crystal	system	theory	remark	atoms-in-molecules (AIM) charge on C in the ground state [e]
bare m-HfO2(-111) surface	C atom (bonded to 2 C and 2 Co) of intact adsorbed dicobalt hexacarbonyl tert-butylacetylene, coverage 0.76 per nm²	r²SCAN on r²SCAN+rVV10 geometries	at best metastable, as a reacted form is lower	-0.30